Computed values

When Ti2InGa in P4/mmm is calculated with LDA, the density of states within about 0.2 eV of the Fermi level is 0.796 states/eV per atom and the mean Fermi velocity is 3.130 10⁵ m/s.
We ran LDA on a tetragonal Ag1 Ca5 Pd4(110) slab in #123 (5.0 Å film) (remark: doubtful: it includes the strain energy of another functional's geometry) and found that its surface energy is 0.83 J/m2.
We ran GW (G₀W₀@r2SCAN) on a Ti-on-Mn substitution in orthorhombic Mg1 Mn2 O4 in #70 (1 in 8) (remark: doubtful) and found that its calculated widest gap near the Fermi level is 1.559 eV and its calculated gap between filled and empty levels is 1.559 eV.
We ran rVV10 on Br substituting for Se (next to 2 Ta and 1 Zr) in Zr2TaSe6 in P-1 (1 in 24) and found that its substitution energy is -0.76 eV.